First-principles data

[r2SCAN+SOC] tetragonal Ge2Lu2Mg [P4/mbm, #127], (1 0 0) slab, 14.1 Å thick (remark: doubtful: it includes the strain energy of another functional's geometry): surface energy = 1.5 J/m²
[HISS] orthorhombic Ag2AsF5O [Imm2, #44]: calculated widest gap near the Fermi level = 4.288 eV, calculated gap between filled and empty levels = 4.288 eV
[HSE06+D3(BJ)] monoclinic ordered Hf0.5Ti0.5Te2 [P2/m, #10] (remark: doubtful): density of states within about 0.4 eV of the Fermi level = 0.222 states/eV per atom
[GW (G₀W₀@r2SCAN)] tetragonal strontium hafnate [I4/mcm, #140]: calculated widest gap near the Fermi level = 5.995 eV, calculated gap between filled and empty levels = 5.995 eV [measured: SrHfO3 (cubic perovskite, Pm-3m): band gap 6.1 eV]
[hybrid DFT (HSE06)] hexagonal InScZn [P-62m, #189], (10-10) slab, 13.1 Å thick: density of states within about 0.2 eV of the Fermi level = 0.473 states/eV per atom
[hybrid DFT (HSE06)] LuBiO3 [R3c], (11-20) surface, 5.9 Å film: calculated band gap = 4.3 eV
[MACE-MPA-0 (machine-learned potential)] cubic Br6Cs2Ta [Fm-3m, #225], (1 1 0) slab, 3.8 Å thick: surface energy = 0.1 J/m²
[r2SCAN+rVV10] TaGaOCl4 [C2], sheet, 1 layer: hole mass (harmonic mean over directions) = 0.699 m_e
[vdW-DF2] monoclinic Ge2KRb3Zn2 [Pm, #6], neutral interstitial H atom, supercell of 32 atoms: calculated widest gap near the Fermi level = 0.212 eV, calculated gap between filled and empty levels = 0.000 eV
[HSEsol] tetragonal GaReSi [P4/nmm, #129], (1 1 0) slab, 6.7 Å thick: work function = 4.4 eV
[DFT-PBEsol] rhombohedral Co3PdTi4 [R-3m, #166]: density of states within about 0.2 eV of the Fermi level = 1.177 states/eV per atom, spin polarisation near the Fermi level = 4.68 %, shear modulus (Hill average) = 26.90 GPa, Young's modulus (Hill average) = 76.78 GPa, elastic constant C11 = 231.8 GPa, elastic constant C12 = 167.1 GPa
[DFT (LDA)] tetragonal GeMn2 [I4/mmm, #139] (remark: doubtful: it includes the strain energy of another functional's geometry): energy of formation = 0.2 eV per atom
[rev-vdW-DF2] rhombohedral GST124 [R3m, #160]: volume = 31 Å³ per atom
[DFT-PBEsol] BaLaZrTiN5 [I4/mmm]: density of states within about 0.4 eV of the Fermi level = 0.537 states/eV per atom, energy of mixing from BaLaTi2N5 and BaLaZr2N5 in the P4/mmm structure = 3.218 meV/atom
[hybrid DFT (HSE06)] hexagonal ScTi2Zn6 [P6/mmm, #191], (10-10) slab, 12.7 Å thick: work function = 4.6 eV
[DFT (r2SCAN)] trigonal Al2Co8NbTa [P3m1, #156], neutral vacant Co site (site 2 of 4), supercell of 36 atoms: mean outward shift of the defect site's first shell of neighbours = -0.075 Å, largest shift of a host atom = 0.083 Å
[PBEsol+SOC] high-pressure clinoenstatite (MgSiO3) [C2/c], Fe substituting for Si, 12.5% Fe (remark: doubtful): calculated widest gap near the Fermi level = 1.795 eV [measured: undoped MgSiO3 (enstatite, Pbca): band gap 8.8 eV (300 K, normal-incidence specular reflectance)]
[PBEsol+D3(BJ)] rhombohedral ordered Mg0.4Cd0.6S [R-3m, #166], (11-20) slab, 5.6 Å thick (remark: doubtful: it includes the strain energy of another functional's geometry): surface energy = 1.3 J/m²
[HSE06+D3(BJ)] In8Te3Se3S2 [Pm], neutral S-on-In antisite (site 8 of 8), 32-atom cell (remark: doubtful): calculated widest gap near the Fermi level = 0.484 eV
[DFT-PBEsol] trigonal ordered In0.75Al0.25N [P3m1, #156], Sn substituting for In (site 1 of 6), substituted fraction x = 1/18: substitution energy = 0.1 eV
[DFT-PBEsol] Ca2LaInSeS3 [Pm]: volume = 25 Å³ per atom
[PET-OMAD-S (machine-learned potential)] orthorhombic Ga2SiTa5 [Fmmm, #69], neutral antisite Ga on the Si sublattice, 32-atom cell, chemical potentials of the pure elements: defect formation energy = 0.9 eV
[r2SCAN+D3(BJ)] rhombohedral titanium monofluoride [R-3m, #166], 2D slab, number of layers: 4: cleavage energy = 0.5 J/m²
[DFT (r2SCAN)] monoclinic AlAs3In5P2Sb [Pm, #6]: transverse speed of sound in a polycrystal = 2.489 km/s, elastic Debye temperature = 273.6 K